{"formula": "Cl-terminated Ge(001)-(2×1) except at the reaction site", "case": "reaction NH3(g) → NH2* + H* (dissociative adsorption) at the two atoms of one dimer (bare Ge and bare Ge), 2.56 nm² supercell", "xc": "r²SCAN+rVV10", "N-Ge bond length of the newly formed bond in the product [angstrom]": 1.83, "H-Ge bond length of the newly formed bond in the product [angstrom]": 1.53}